{"compound": "Au1 Ga3 Mg3 Pd2", "space_group": "P-62m", "system": "copper substituting for magnesium (Cu_Mg), site fraction 1/9", "method": "r2SCAN meta-GGA", "remark": "doubtful", "substitution energy [eV]": 1.1}
{"compound": "Ni6 Pd1 W1", "space_group": "P4/mmm", "system": "platinum substituting for palladium (Pt_Pd), site fraction 1/4", "method": "MACE-MPA-0 (machine-learned potential)", "substitution energy [eV]": -0.3}